{"formula": "Ni2Si", "sg": "Pnma", "case": "neutral Ni vacancy", "xc": "PBEsol on r2SCAN geometries", "remark": "not checked against measurements", "formation energy (against bulk Ni) [eV]": 1.26}
{"formula": "bare Mo(110) surface", "case": "band of the symmetric Mo-C stretch of C bonded to three Mo and O (one mode per cell) at the reacting site after the step Ru(dmbd)(CO)3 → Ru(dmbd)(CO)2* + CO* (dmbd = 2,3-dimethylbutadiene), slab model with a cell area of 1.1 nm²", "xc": "rev-vdW-DF2", "remark": "such values missed their lab check in r2SCAN+rVV10; the product may have lower forms", "harmonic wavenumber [cm-1]": 517}
{"formula": "amorphous In-Ga-Zn oxide (In:Ga:Zn = 1:3:2)", "case": "Ga atom (bonded to 4 O; to 5 O without the defect; 2.25 Å from the defect) at an O vacancy (charge 0; the missing O was bonded to 1 In, 2 Ga and 1 Zn; nearest metals In at 1.6 Å, Ga at 2.0 Å, Zn at 2.1 Å, Ga at 2.2 Å and Zn at 3.6 Å)", "xc": "r2SCAN meta-GGA", "remark": "such values missed their lab check; a learned potential made the glass", "quadrupole coupling C_Q of ⁷¹Ga [MHz]": 22.5, "field-gradient asymmetry η": 0.81}
{"formula": "bare GaAs(110) surface", "case": "reaction MeOH → OMe* + H* (dissociative adsorption), 1.35 nm² simulation cell", "xc": "transition-state theory on r2SCAN+rVV10", "remark": "this method missed its lab check on barriers", "log10 of the rate of crossing the barrier in s⁻¹ (from the gas at 1 Torr, per free site, 200 °C)": -2.5, "log10 of the rate of crossing the barrier in s⁻¹ (from the gas at 1 Torr, per free site, 300 °C)": -1.8, "log10 of the rate of crossing the barrier in s⁻¹ (from the gas at 1 Torr, per free site, 400 °C)": -1.2, "log10 of the rate constant of crossing the barrier in s⁻¹ (from the adsorbed state, 100 °C)": -5.3, "log10 of the rate constant of crossing the barrier in s⁻¹ (from the adsorbed state, 200 °C)": -1.5, "log10 of the rate constant of crossing the barrier in s⁻¹ (from the adsorbed state, 300 °C)": 1.0}
{"formula": "AlAs", "sg": "F-43m", "case": "under a constant hydrostatic pressure of 4 GPa, in tension along [111], other stresses relaxed, stress and strain counted from the hydrostatic state", "xc": "r2SCAN meta-GGA", "transverse strain (along [1-10], at 15% tensile strain) [%]": -2.3, "transverse strain (along [1-10], at 17.5% tensile strain) [%]": -2.4, "transverse strain (along [1-10], at 20% tensile strain) [%]": -2.5, "transverse strain (along [1-10], at 22.5% tensile strain) [%]": -2.5}
{"formula": "zinc-blende cadmium telluride", "sg": "#216", "case": "Cr_{Cd} defect, total spin moment of 4 μB in the 0 charge state and 5 μB in the -1 charge state", "xc": "r2SCAN meta-GGA", "remark": "such values missed their lab check", "relaxation energy (charge 0, from the geometry of charge -1) [eV]": 0.14, "Huang Rhys factor (charge 0, from the geometry of charge -1)": 19, "effective phonon energy (charge 0, along the 0/-1 configuration coordinate) [meV]": 6, "relaxation energy (charge -1, from the geometry of charge 0) [eV]": 0.15, "Huang Rhys factor (charge -1, from the geometry of charge 0)": 20, "effective phonon energy (charge -1, along the 0/-1 configuration coordinate) [meV]": 6}
{"formula": "bixbyite In2O3", "sg": "Ia-3", "case": "Os on In's site, on the In site with 6 O neighbours at a mean 2.19 Å, net spin 2 μB at charge +3 and 3 μB at charge +2, in a metastable form at charge +2", "xc": "HISS", "remark": "such barriers missed their lab check, and real ones can be far lower", "Marcus capture barrier (electron capture at charge +3) [eV]": 0.28}
{"formula": "adsorbate-free rutile-type TiO2(110)", "case": "ordered monolayer of the amine C18H39N (R-NH2 → RNH2*, R = octadecyl), coverage 5.23 molecules nm⁻², 2 per surface cell", "xc": "BEEF-vdW on rev-vdW-DF2 geometries", "remark": "not checked against measurements; sensitive to the slab's thickness; not every molecule is bonded to the surface", "reaction energy per molecule (from the uncoated surface and the gas, negative if favourable) [eV]": -1.80}